[DFT-PBEsol] Cd2AsCl (No. 156): lowest optical phonon frequency at Γ (imaginary shown as negative) = 30.43 cm^-1
[PET-OMAD-S (machine-learned potential)] ZnHgCd3Te5 (No. 160): lowest optical phonon frequency at Γ (imaginary shown as negative) = 18.09 cm^-1
[DFT-PBE] GdKOSe (No. 160): lowest optical phonon frequency at Γ (imaginary shown as negative) = 86.75 cm^-1
[SevenNet-l3i5 (machine-learned potential)] CoRuGeSi (No. 4): lowest optical phonon frequency at Γ (imaginary shown as negative) = 106.9 cm^-1
[PET-OMat-S (machine-learned potential)] HgCdSTe (No. 160): lowest optical phonon frequency at Γ (imaginary shown as negative) = 14.99 cm^-1
[MACE-MPA-0 (machine-learned potential)] SnHfS4 (No. 74): lowest optical phonon frequency at Γ (imaginary shown as negative) = 48.03 cm^-1
[DFT-PBEsol] Mo6C5 (No. 12): lowest optical phonon frequency at Γ (imaginary shown as negative) = 110.6 cm^-1
[MACE-MPA-0 (machine-learned potential)] NiRuMo (No. 12): lowest optical phonon frequency at Γ (imaginary shown as negative) = 82.61 cm^-1